Computed values

NiTi₃Si₈ (space group No. 65), fixed Co₃NiSi₈ cell by revPBE => density of states within about 0.4 eV of the Fermi level 0.492 states/eV per atom
BiTlSe₂ (space group No. 166), under an applied pressure of 1.5 GPa by r2SCAN => change in volume -3.409 %
Cd2SSe (space group P3m1) by GLLB-SC => calculated smallest direct gap 1.770 eV
ilmenite TiFeO3 (space group R-3) by r2SCAN => largest spin moment on one atom 3.680 μB; vs experiment: ordered moment = 4 μB (for Fe, approximate, neutron diffraction)
GeSiN2O (space group Cm) by PBE (remark: doubtful) => hole mass (harmonic mean over directions) 2.748 m_e
NiPdCoMn (space group No. 25) by r2SCAN => magnetic moment 1.66 μB per atom
CuBiSeO (space group No. 129), -0.8% [100] uniaxial strain by AM05 => calculated smallest direct gap 0.281 eV
fcc Fe (space group Fm-3m) by PBE (remark: not the ground state) => density of states within about 0.2 eV of the Fermi level 1.478 states/eV per atom, mean Fermi velocity 3.755 10⁵ m/s, spin polarisation near the Fermi level 15.24 %, shear modulus (Hill average) 139.2 GPa, Young's modulus (Hill average) 342.2 GPa, largest spin moment on one atom 1.039 μB; vs experiment: Young's modulus = 120 GPa (austenite (fcc), 1185 K, dynamic technique), ordered moment = 0.7 μB (γ (fcc), for Fe, approximate, metastable γ-Fe at low temperature); Fe (α, bcc, Im-3m): shear modulus = 84 GPa
ordered Ga₀.₇₅Al₀.₂₅P (space group No. 156) by r2SCAN => calculated smallest direct gap 1.838 eV
ordered RuGe₀.₅Si₀.₅ (space group No. 123) by PET-OMat-S (machine-learned potential) => bulk modulus 226 GPa
CuYOTe (space group No. 25) by SevenNet-0 (machine-learned potential) (remark: without LO-TO splitting) => highest zone-center phonon 368 cm⁻¹
CuAsTe (space group Pnma) by SevenNet-l3i5 (machine-learned potential) => formation energy -0.04 eV per atom